First-principles data

Cs2NbClI5 (I4mm), neutral iodine vacancy (V(I)) (site 2 of 2), 36-atom cell, from the pure elements by DFT (LDA) (remark: doubtful: it includes the strain energy of another functional's geometry) => energy of formation 2.03 eV
K2SnSeTe (P-1), neutral K vacancy (6-fold site), 30-atom cell, from the pure elements by DFT (r2SCAN) => energy of formation 2.41 eV
Hf3TiSe8 (P-3m1), neutral hafnium vacancy (V(Hf)) (site 2 of 2), 36-atom cell, from the pure elements by rVV10 => energy of formation 6.57 eV
InTaO4 (Pnc2), neutral interstitial oxygen (O(i)), 24-atom cell, from the pure elements by DFT (PBEsol) => energy of formation 1.76 eV
YRu6As4 (P-6m2), neutral interstitial yttrium (Y(i)), 33-atom cell, from the pure elements by r2SCAN+D3(BJ) (remark: doubtful: it includes the strain energy of another functional's geometry) => energy of formation 4.88 eV
Cd7HgS4Se4 (P1), neutral Cd vacancy (site 2 of 7), 32-atom cell, from the pure elements by DFT (LDA) => energy of formation 3.56 eV
La5Ag2In (I4/mcm), neutral antisite silver on the lanthanum sublattice (Ag(La)) (14-fold site), 32-atom cell, from the pure elements by hybrid DFT (HSE06) (remark: doubtful: it includes the strain energy of another functional's geometry) => energy of formation -0.03 eV
YAuIn (P31m), neutral yttrium vacancy (V(Y)), 27-atom cell, from the pure elements by r2SCAN+SOC (remark: doubtful: it includes the strain energy of another functional's geometry) => energy of formation 3.23 eV
InAl4P2As3 (I-4m2), neutral antisite aluminum on the arsenic sublattice (Al(As)) (next to 2 Al and 2 In), 30-atom cell, from the pure elements by DFT (LDA) (remark: doubtful: it includes the strain energy of another functional's geometry) => energy of formation 2.87 eV
Ga2Al3 (R-3m), neutral aluminum vacancy (V(Al)) (next to 9 Al and 3 Ga), 65-atom cell, Al-rich by PET-OMat-S (machine-learned potential) => energy of formation 0.41 eV
Ba3SrMg8 (R3m), neutral interstitial magnesium (Mg(i)), 48-atom cell, from the pure elements by DFT (r2SCAN) (remark: doubtful: it includes the strain energy of another functional's geometry) => energy of formation 1.66 eV
Pt12AuSb3 (P4/mmm), neutral Sb interstitial, 32-atom cell, from the pure elements by DFT (LDA) (remark: doubtful: it includes the strain energy of another functional's geometry) => energy of formation 6.24 eV
Mg4La2PdAu (Amm2), neutral antisite lanthanum on the magnesium sublattice (La(Mg)) (next to 1 Au, 5 La, 4 Mg and 2 Pd), 32-atom cell, from the pure elements by SevenNet-l3i5 (machine-learned potential) => energy of formation 0.42 eV
Zn3GaAl12 (P4/mmm), neutral Ga-on-Al antisite (site 5 of 5), 32-atom cell, from the pure elements by PET-OMat-S (machine-learned potential) => energy of formation 0.08 eV
MgYSn2 (I-42m), neutral interstitial magnesium (Mg(i)), 32-atom cell, from the pure elements by DFT (PBEsol) => energy of formation 1.16 eV
GaAlP2 (P3m1), neutral H interstitial, 36-atom cell, from the pure elements by r2SCAN+rVV10 (remark: doubtful: it includes the strain energy of another functional's geometry) => energy of formation 2.03 eV